| compound | space group | system | theory | remark | result |
|---|---|---|---|---|---|
| monocalcium aluminate | P2_1/m | (001) biaxial strain, ε = -1.6% | DFT-HSE06 | - | softest optical mode frequency at q = 0 (negative if unstable) 164.7 cm^-1 |
| TiPdGe | F-43m | (110) biaxial strain, ε = -1.5% | PET-OMat-S (machine-learned potential) | without LO-TO splitting | highest optical phonon frequency at Γ 254 cm^-1 |
| Sr4GeTeI2 | P2/m | -3% strain applied along the [100] axis | DFT-HSE06 | - | calculated VBM–CBM gap 0.75 eV |
| ZrRuNiSi2 | I-4m2 | - | DFT-r2SCAN | - | average DOS within approximately ±0.2 eV of the Fermi level 0.439 states/eV per atom; direction-averaged Drude plasma frequency 4.616 eV; intraband plasma energy for polarisation parallel to the basal plane 3.975 eV; ωp ∥ c 5.686 eV; ⟨ρλ⟩ (orientational average) 12.76 10⁻¹⁶ Ω m²; bulk resistivity × MFP, basal plane 16.09 10⁻¹⁶ Ω m² |